Computed values

Compound & Case & Method & Remark & O 1s core-level shift (CLS) from the mean O binding energy in the pristine film [eV] \\
\hline
a-InGaZnO4 (cooling rate 3 K/ps) & O atom (neighbours Ga at 1.88 Å (which has 4 O), Ga at 1.88 Å (5 O), In at 2.07 Å (5 O); 3.93 Å from the defect) at an O vacancy (charge 0; the missing O was bonded to 2 In, 1 Ga and 1 Zn; nearest metals Zn at 1.5 Å, In at 1.9 Å, Ga at 2.1 Å, In at 3.0 Å and Ga at 3.6 Å) & LAK ΔSCF on r2SCAN geometries & not checked against measurements; a learned potential made the glass; includes a lasting rearrangement of the glass & 0.26 \\